Computed values

* AuCuO2Tl2 in No. 22, (100) surface: r²SCAN+U ionization energy 4.42 eV
* CaSe2Yb in No. 166, temperature: 300: Boltzmann equation in the hybrid HSE06 mean lattice thermal conductivity in HSE06 at 300 K 4.2 W/(m K), lattice thermal conductivity in its worst direction at 300 K by the Boltzmann equation in HSE06 3.63 W/(m K), ratio of the best direction's lattice thermal conductivity to the worst's at 300 K by the Boltzmann equation in HSE06 1.24, mean width of the phonons, as a share of their frequency, at 300 K by the Boltzmann equation in HSE06 1.15 %, share of the lattice thermal conductivity that is tunnelling between modes at 300 K by the Boltzmann equation in HSE06 1.61 %
* BiIn3Te4 in No. 139, (105) surface: r²SCAN+rVV10 surface energy 0.41 J/m2
* I6Te2Zr3 in No. 164: r²SCAN+rVV10 shear modulus 14 GPa, Young's modulus 36 GPa
* Al2O9SiTi2 in No. 9, temperature: 300: Boltzmann equation in PET-MAD, on a structure that the potential relaxed and DFT didn't share of the heat-carrying phonons' scattering that is by four-phonon collisions at 300 K by the Boltzmann equation in a learned potential 3.4 %, free path beyond which half of the heat is carried at 300 K by the Boltzmann equation in a learned potential 21.0 nm, lattice thermal conductivity along a at 300 K by the Boltzmann equation in a learned potential 6.29 W/(m K), lattice thermal conductivity along b at 300 K by the Boltzmann equation in a learned potential 6.33 W/(m K), lattice thermal conductivity along c at 300 K by the Boltzmann equation in a learned potential 5.67 W/(m K)
* As3P4Si4Sn3 in No. 174: rev-vdW-DF2 volume 25.3 Å³/atom
* Ba2InPaS6 in No. 14: r²SCAN static dielectric constant 19.2
* O3PdZn in No. 148: r²SCAN+rVV10 shear modulus 53 GPa, Young's modulus 146 GPa
* rocksaline MgMoN2: r²SCAN lattice thermal conductivity in its best direction at 300 K by the Boltzmann equation in r2SCAN 67.24 W/(m K)
* LaO6Rh3 in No. 12, temperature: 300: HSE lattice thermal conductivity along c at 300 K by the Boltzmann equation in HSE06 10.73 W/(m K)
* BCu2InS4 in No. 82: ensemble Monte Carlo (on r²SCAN's valleys corrected by HSE06) fall of the electrons' velocity between the field of its maximum and twice that field 22 %, maximum drift velocity of electrons 1.43 10⁷ cm/s, field at which electrons reach 90% of their maximum velocity 37 kV/cm, electron mobility along the field by Monte Carlo 520 cm²/(V s), field at the electrons' peak velocity 54 kV/cm, mean energy of electrons at 100 kV/cm 0.369 eV
* S2Th in No. 194: HSE computed band gap 1.65 eV
* MoN in No. 187: r²SCAN bulk modulus 370 GPa; vs experimental value: MoN (δ, hexagonal): bulk modulus = 345 GPa
* MoSe8W3 in No. 187: r²SCAN's bands fitted to HSE06's (with spin-orbit coupling) band gap of the bands used, in HSE06 with spin-orbit coupling 1.32 eV
* As2GeLi2MgMn3 in No. 129: r²SCAN formation energy -0.56 eV/atom
* Al6HfTa in No. 123, spin-orbit: if heavy: Ziman's formula (on r²SCAN's electron-phonon coupling, with PBEsol's spin-orbit correction) rise of the phonon-limited resistivity with temperature at 300 K in r2SCAN, with any correction for spin-orbit coupling 0.399 % per K
* BLiO2 in No. 166: r²SCAN formation energy -2.31 eV/atom; vs experimental value: BLiO2 (P21/c): formation enthalpy = -1019.2 kJ/mol (298.15 K)
* NiSc2Tc3 in No. 166, spin-orbit: if heavy: r²SCAN logarithmic mean energy of the phonons that couple in r2SCAN, with any correction for spin-orbit coupling 18.5 meV, London penetration depth without defects 46 nm, coherence length without defects in r2SCAN, with any correction for spin-orbit coupling 199 nm, spread of the superconducting gap over the Fermi surface in r2SCAN, with any correction for spin-orbit coupling 77 %, product of λ and the phonons' mean square energy in r2SCAN, with any correction for spin-orbit coupling 232 meV²
* Al2MgMnO6 in No. 146, temperature: 300: r²SCAN+U (remark: without scattering by spins) lattice thermal conductivity in its best direction at 300 K by the Boltzmann equation in r2SCAN+U 26.72 W/(m K), mean lattice thermal conductivity with one isotope of each element at 300 K by the Boltzmann equation in r2SCAN+U 23.84 W/(m K), lattice thermal conductivity along a at 300 K by the Boltzmann equation in r2SCAN+U 22.12 W/(m K), lattice thermal conductivity along b at 300 K by the Boltzmann equation in r2SCAN+U 22.12 W/(m K), lattice thermal conductivity along c at 300 K by the Boltzmann equation in r2SCAN+U 26.72 W/(m K)
* Os7PtRe2 in No. 187: time-dependent r²SCAN main peak of electron energy loss by TDDFT 31.1 eV
* CCl3Y3 in No. 214: r²SCAN ratio of the second-greatest to the greatest of the three principal plasma energies 1, share of sunlight that a flat surface absorbs 64 %, transmittance of daylight through a film 200 nm thick 0.00 %, plasmonic quality −ε1/ε2 at 555 nm 0.00, reflectance at 555 nm 23 %, contrast of the reflectance between polarisations at 555 nm 0 points
* HfNbTa2 in No. 216: r²SCAN formation energy 0.10 eV/atom
* CoFeSbSnTa2 in No. 160: r²SCAN+rVV10 formation energy -0.23 eV/atom
* Hf4Si3AsTe4 in P-42m: r²SCAN net magnetic moment 0.00 μB/atom